{"compound": "MgZnO2", "space_group": "P4/mmm", "method": "DFT (PBE)", "atomic volume [Å³ per atom]": 10}